Compound & Case & Functional & Remark & Shortest bond length O-Hf [Å] & Longest bond length O-Hf [Å] \\
\hline
bare a-HfO2 surface & surface O atom (bonded to 2 Hf; 0.4 Å below the surface's top heavy atom; one of 2 alike) & r2SCAN+rVV10 & one small patch, and a learned potential made the glass & 1.94 & 1.99 \\